1. InGaZnO4 in the amorphous state, H atom (of a hydroxyl; nearest O at 0.995 and 1.66 Å; its O has Ga at 1.84 Å (which has 5 O), Zn at 2.00 Å (5 O)) at interstitial H (charge -1; as a hydroxyl; nearest metals Zn at 2.3 Å, Ga at 2.5 Å, Zn at 2.8 Å, Ga at 2.9 Å and Ga at 3.2 Å): LAK on r2SCAN geometries (remark: such values missed their lab check, which had only other elements; a learned potential made the glass; it may ionize in a larger cell; metals trap two of the electrons, and in HSE06 such forms are almost never as stable as charge +1; includes a lasting rearrangement of the glass) ²H QCC (C_Q) 0.205 MHz, quadrupole asymmetry parameter η 0.09